{"formula": "AuAsTe₄", "sg": "No. 12", "xc": "r²SCAN+rVV10", "average partial charge on gold by Bader partitioning [e]": -0.28, "average partial charge on arsenic by Bader partitioning [e]": 0.03, "average partial charge on tellurium by Bader partitioning [e]": 0.06}
{"formula": "Ni₅InSb", "sg": "No. 123", "xc": "r²SCAN", "⟨V_Bader⟩(Ni) [Å^3]": 12.7, "⟨V_Bader⟩(In) [Å^3]": 14.2, "⟨V_Bader⟩(Sb) [Å^3]": 19.7}
{"formula": "BaLa₂ZnS₅", "sg": "No. 140", "xc": "r²SCAN", "electron DOS effective mass [mₑ]": 0.60, "NC (300 K) [per cm³]": 1.2e+19, "E_CB2 − E_CB1 [eV]": 0.82, "effective mass of a hole (m*h) [mₑ]": 0.84, "valence-band density-of-states effective mass [mₑ]": 1.0, "valence-band effective DOS at 300 K [per cm³]": 2.6e+19}
{"formula": "HfCr₆P₄", "sg": "No. 187", "xc": "r²SCAN", "modulus of rigidity [GPa]": 107, "E [GPa]": 254, "Poisson ratio": 0.19, "density [g/cm3]": 6.98, "inverse volume compressibility [GPa]": 135, "universal anisotropy index A^U": 0.13}
{"formula": "KBeAs", "sg": "No. 62", "xc": "r²SCAN", "⟨V_Bader⟩(K) [Å^3]": 22.8, "⟨V_Bader⟩(Be) [Å^3]": 3.2, "⟨V_Bader⟩(As) [Å^3]": 47.4}
{"formula": "ScMo₂", "sg": "No. 227", "xc": "r²SCAN", "Drude plasma energy ħΩ_p [eV]": 5.62, "RMS Fermi velocity [×10⁵ m/s]": 4.69, "interconnect figure of merit ρλ [×10⁻¹⁶ Ω m²]": 7.87}
{"formula": "Ti₂Pd₂InBi", "sg": "No. 122", "xc": "r²SCAN", "electron DOS effective mass [mₑ]": 2.0, "NC (300 K) [per cm³]": 7.2e+19, "E_CB2 − E_CB1 [eV]": 0.00, "effective mass of a hole (m*h) [mₑ]": 1.4, "valence-band density-of-states effective mass [mₑ]": 4.0, "valence-band effective DOS at 300 K [per cm³]": 2e+20}
{"formula": "Mg₄VPd₁₅", "sg": "No. 123", "xc": "r²SCAN", "atomic volume [Å³/atom]": 15.0}